DFT results

Task: estimate the the learned potential PET-OMATPES, at its own relaxed structure and not DFT's result for RbPdCrF₆ (F4̄3m).
Answer: V0 (MLIP-relaxed structure) 15.25 Å³ per atom, formation energy ΔEf with structures relaxed and evaluated by a machine-learned interatomic potential -2.549 eV per atom and energy relative to competing phases from a machine-learning potential at its own optimized geometries 44 meV/atom

Q: What does r2SCAN+rVV10 give for Mn₄CrS₅ (Cmc2₁)?
A: The formation energy per atom is -0.99 eV per atom.

Task: estimate the r2SCAN result for CsSrLaWO6 (F-43m).
Answer: net magnetization 0.00 μ_B/atom

Q: What does vdW-DF3-opt2 give for NaSnN (P6₃mc)?
A: The net magnetization is 0.00 μ_B/atom.

Task: estimate the r2SCAN+U result for CsVP2O7 (P21/c).
Answer: density 3.78 g/cm³ and energy above the convex hull of competing phases -43 meV/atom

Task: estimate the r2SCAN+U result for Ba₂EuNiTa₂O₉ (P3̄m1) (remark: the magnetic order is undecided).
Answer: maximum local magnetic moment 6.83 μB, saturation magnetization 0.00 T and energetic preference for ferromagnetism over the lowest-lying alternative ordering 0.0 meV per magnetic atom

Q: What does r2SCAN give for Cu₄NiO₅ (C2)?
A: The formation energy per atom is -0.80 eV per atom.

Task: estimate the r2SCAN+U result for vanadium dioxide (Pmn2₁).
Answer: density 4.65 g/cm³ and energy above the convex hull of competing phases -11 meV/atom
Measurements on VO2 (P21/c) find a density of 4.65 g/cm³.